Simulation summary

transition-state theory with Eckart tunneling on r2SCAN-D4//ωB97X-D3(BJ) predicts that the gas-phase ligand exchange Rh(Me-amd)(CO)2 + Si2H6 → RhH(CO)2 + CH3NC(CH3)N(CH3)SiH2SiH3 (Me-amd: N,N'-dimethylacetamidinate) (remark: not checked against measurements) has a base-10 logarithm of the limiting high-pressure rate constant k_∞ in cm³ molecule⁻¹ s⁻¹ at 100 °C of -21.6, a base-10 logarithm of the limiting high-pressure rate constant k_∞ in cm³ molecule⁻¹ s⁻¹ at 200 °C of -19.9, a base-10 logarithm of the limiting high-pressure rate constant k_∞ in cm³ molecule⁻¹ s⁻¹ at 300 °C of -19.1 and a base-10 logarithm of the limiting high-pressure rate constant k_∞ in cm³ molecule⁻¹ s⁻¹ at 400 °C of -18.4.
transition-state theory with Eckart tunneling on PW6B95-D3(BJ)//ωB97X-D3(BJ) predicts that the gas-phase proton-transfer reaction Ta(OH)I4 + H2O → Ta(OH)2I3 + HI (remark: the same calculation in ωB97M-V missed its lab check on rates) has a base-10 logarithm of the limiting high-pressure rate constant k_∞ in cm³ molecule⁻¹ s⁻¹ at 100 °C of -15.4, a base-10 logarithm of the limiting high-pressure rate constant k_∞ in cm³ molecule⁻¹ s⁻¹ at 200 °C of -15.1, a base-10 logarithm of the limiting high-pressure rate constant k_∞ in cm³ molecule⁻¹ s⁻¹ at 300 °C of -14.9 and a base-10 logarithm of the limiting high-pressure rate constant k_∞ in cm³ molecule⁻¹ s⁻¹ at 400 °C of -14.7.
transition-state theory with Eckart tunneling on ωB97M-V//ωB97X-D3(BJ) gives the gas-phase protolysis Ir(acac)(CO)2 + (CH3)2NNH2 → Ir(CH3N(CH3)NH)(CO)2 + Hacac (Hacac: acetylacetone (enol), acac: acetylacetonate) (remark: this method missed its lab check on rates) a base-10 logarithm of the limiting high-pressure rate constant k_∞ in cm³ molecule⁻¹ s⁻¹ at 100 °C of -24.1, a base-10 logarithm of the limiting high-pressure rate constant k_∞ in cm³ molecule⁻¹ s⁻¹ at 200 °C of -22.4, a base-10 logarithm of the limiting high-pressure rate constant k_∞ in cm³ molecule⁻¹ s⁻¹ at 300 °C of -21.2 and a base-10 logarithm of the limiting high-pressure rate constant k_∞ in cm³ molecule⁻¹ s⁻¹ at 400 °C of -20.4.
transition-state theory with Eckart tunneling on ωB97M-V//ωB97X-D3(BJ) predicts that the gas-phase ligand exchange Zr(N(CH3)2)4 + SiH2Cl2 → Zr(N(CH3)2)3Cl + SiH2ClN(CH3)2 (remark: not checked against measurements; overstated, as the saddle lies below the reactants) has a base-10 logarithm of the limiting high-pressure rate constant k_∞ in cm³ molecule⁻¹ s⁻¹ at 100 °C of -11.7, a base-10 logarithm of the limiting high-pressure rate constant k_∞ in cm³ molecule⁻¹ s⁻¹ at 200 °C of -12.7, a base-10 logarithm of the limiting high-pressure rate constant k_∞ in cm³ molecule⁻¹ s⁻¹ at 300 °C of -13.3 and a base-10 logarithm of the limiting high-pressure rate constant k_∞ in cm³ molecule⁻¹ s⁻¹ at 400 °C of -13.7.
transition-state theory with Eckart tunneling on PW6B95-D3(BJ)//ωB97X-D3(BJ) predicts that the gas-phase abstraction by NH2 from Rh(N,N'-dimethylacetamidinate)(CO)2, giving Rh(CH3NC(CH3)NCH2)(CO)2 + NH3 (Me-amd: N,N'-dimethylacetamidinate) (remark: not checked against measurements; overstated, as the saddle lies below the reactants) has a base-10 logarithm of the limiting high-pressure rate constant k_∞ in cm³ molecule⁻¹ s⁻¹ at 100 °C of -12.2, a base-10 logarithm of the limiting high-pressure rate constant k_∞ in cm³ molecule⁻¹ s⁻¹ at 200 °C of -12.7, a base-10 logarithm of the limiting high-pressure rate constant k_∞ in cm³ molecule⁻¹ s⁻¹ at 300 °C of -12.9 and a base-10 logarithm of the limiting high-pressure rate constant k_∞ in cm³ molecule⁻¹ s⁻¹ at 400 °C of -13.0.
transition-state theory with Eckart tunneling on PW6B95-D3(BJ)//ωB97X-D3(BJ) predicts that the gas-phase proton-transfer reaction Hf(NH2)Cl3 + NH3 → Hf(NH2)2Cl2 + HCl (remark: the same calculation in ωB97M-V missed its lab check on rates) has a base-10 logarithm of the limiting high-pressure rate constant k_∞ in cm³ molecule⁻¹ s⁻¹ at 100 °C of -25.3, a base-10 logarithm of the limiting high-pressure rate constant k_∞ in cm³ molecule⁻¹ s⁻¹ at 200 °C of -22.8, a base-10 logarithm of the limiting high-pressure rate constant k_∞ in cm³ molecule⁻¹ s⁻¹ at 300 °C of -21.1 and a base-10 logarithm of the limiting high-pressure rate constant k_∞ in cm³ molecule⁻¹ s⁻¹ at 400 °C of -19.9.
transition-state theory with Eckart tunneling on r2SCAN-D4//ωB97X-D3(BJ) predicts that the gas-phase silylation IrCl(CO)3 + SiHCl3 → Ir(SiCl3)(CO)3 + HCl (remark: not checked against measurements) has a base-10 logarithm of the limiting high-pressure rate constant k_∞ in cm³ molecule⁻¹ s⁻¹ at 100 °C of -21.5, a base-10 logarithm of the limiting high-pressure rate constant k_∞ in cm³ molecule⁻¹ s⁻¹ at 200 °C of -20.3, a base-10 logarithm of the limiting high-pressure rate constant k_∞ in cm³ molecule⁻¹ s⁻¹ at 300 °C of -19.5 and a base-10 logarithm of the limiting high-pressure rate constant k_∞ in cm³ molecule⁻¹ s⁻¹ at 400 °C of -18.9.
transition-state theory with Eckart tunneling on PW6B95-D3(BJ)//ωB97X-D3(BJ) gives the gas-phase ligand exchange TiH2F2 + SiH4 → TiH3F + SiH3F (remark: not checked against measurements) a base-10 logarithm of the limiting high-pressure rate constant k_∞ in cm³ molecule⁻¹ s⁻¹ at 100 °C of -24.7, a base-10 logarithm of the limiting high-pressure rate constant k_∞ in cm³ molecule⁻¹ s⁻¹ at 200 °C of -22.0, a base-10 logarithm of the limiting high-pressure rate constant k_∞ in cm³ molecule⁻¹ s⁻¹ at 300 °C of -20.3 and a base-10 logarithm of the limiting high-pressure rate constant k_∞ in cm³ molecule⁻¹ s⁻¹ at 400 °C of -19.1.